Calculated properties

When Al3GaInAs5 (space group Imm2) is calculated with HSE06, the theoretical band-gap energy is 1.8 eV.